We ran PET-OMAD-S (machine-learned potential) on Ag2Cu2ZnCd (Imm2) and found that its enthalpy of mixing ΔH_mix from the Imma end members AgCuCd and AgCuZn is 1.339 meV/atom.